r²SCAN gives Sc2CuAs (space group P21/m) a real part of the dielectric function at 633 nm of 2.6 and an imaginary part of the relative permittivity at 633 nm of 11.

r²SCAN+U gives Magnéli phase Ti5O9 a d ln M/d ln V of 0.22 and an incompressibility K of 186 GPa.

r²SCAN gives Mg2Co3Ni (space group R-3m) an unscreened free-carrier plasma energy ħω_p of 5.89 eV, a lowest unscreened intraband plasma energy over electric-field directions of 5.42 eV, a first (lowest) plasmon energy of 12.43 eV, a plasmonic FOM (−Re ε/Im ε) at 633 nm of 0.68, a solar absorptance α_s (opaque) of 30 % and a fraction of daylight transmitted by a 10-nm-thick film of 27 %.

r²SCAN+rVV10 predicts that BiScBr6 (space group C2) has a modulus of the scandium nuclear quadrupole coupling e²Qq/h of 1.17 MHz and a highest ν_NQR(Sc) of 0.239 MHz.

r²SCAN+rVV10 predicts that C30H28O4S4 (space group P-1) has an electron DOS effective mass of 5.2 m₀, an effective conduction band density of states (300 K) of 3e+20 per cm³, a spacing of the two lowest CBs of 0.04 eV, an effective hole mass of 12 m₀, a hole density-of-states effective mass of 9.1 m₀ and a N_v at room temperature of 6.9e+20 per cm³.

r²SCAN predicts that CaAu6Zn (space group P4/mmm) has a DOS at the Fermi level of 0.33 per eV per atom.

r²SCAN predicts that Ag4Au4Sb (space group I4/mmm) has a number of electrons in occupied 4d states per Ag atom of 9.9, an occupied Ag 4d band center relative to the Fermi level of -4.79 eV, a number of electrons in occupied 5d states per Au atom of 9.8, an occupied Au 5d band center relative to the Fermi level of -4.41 eV, a number of electrons in occupied 5s states per Sb atom of 1.8 and an occupied Sb 5s band center relative to the Fermi level of -9.52 eV.

r²SCAN gives ScMg3Au2 (space group Pmc21) an elastic stiffness constant C44 of 16.8 GPa, an elastic stiffness constant C55 of 45.0 GPa and an elastic stiffness constant C66 of 36.5 GPa.

r²SCAN gives SrPdAs2 (space group Cmcm) a shear modulus of 26.7 GPa, a tensile modulus of 71.7 GPa, a Poisson's coefficient ν of 0.34, a calculated density of 6.45 g/cc, an incompressibility K of 75.8 GPa and a universal anisotropy factor A_U of 0.42.

r²SCAN+rVV10 gives lanthanum diarsenide (LaAs2) (space group Cmce) a reflectivity at 450 nm of 34 %, a reflectivity at 550 nm of 42 %, a reflectivity at 633 nm of 45 % and a reflectivity at 650 nm of 46 %.

r²SCAN+rVV10 gives Ag2AuGeTe4 (space group I-42m) a real part of the dielectric function at 633 nm of 2.7 and an imaginary part of the relative permittivity at 633 nm of 5.4.

r²SCAN predicts that Nb4RhC2 (space group Cmcm) has a real part of the dielectric function at 633 nm of -1.7 and an imaginary part of the relative permittivity at 633 nm of 23.